Simulation summary

Formula & Symmetry & Case & Theory & Remark & Quadrupole coupling eQVzz/h of ²⁷Al [MHz] & Net spin on the atom (in its Voronoi cell) [electrons] \\
\hline
wurtzite aluminum nitride & - & germanium-zinc pair ($\mathrm{Ge_{Al}}$–$\mathrm{Zn_{Al}}$), charge -1, spin 1/2, about C1 symmetry, nucleus: Al with 4 N at 1.89 to 1.90 Å, 5.21 Å from the atom with the most spin & DD-PBE0 on HSE06 geometries & this charge is never the stable one & 1.95 & 0.004 \\
α-aluminum oxide & R$\bar{3}$c & platinum dopant on an aluminum site, charge -1, spin 1, about C3 symmetry, nucleus: Al with 6 O at 1.89 to 1.95 Å, 2.71 Å from the atom with the most spin & r²SCAN on HSE06 geometries & - & 2.14 & -0.004 \\